Simulation summary

Crystal & Theory & min. optical phonon freq. at Γ (imag. as negative) [cm-1] \\
\hline
8H-SiC & r²SCAN & 114.9 \\